Simulation summary

compound, symmetry, system, theory, energy of a vacancy of O in a face [eV]
2H-barium nickel trioxide, P63/mmc, element: O, r2SCAN+U, 1.40
WTeO6, P21/c, element: O, r2SCAN+U, -0.19
Mo9FeCa10O40, I-4, element: O, r2SCAN+U, 0.16
Ba6MnNb4O18, R-3m, element: O, r²SCAN, 2.26